[SevenNet-l3i5+D3(BJ) (machine-learned potential)] ScAlTaNbO₈ (Cm): cell volume per atom = 13 A^3/atom
[DFT-PBEsol] Zn₇Ga₃ (P1̄): cell volume per atom = 15 A^3/atom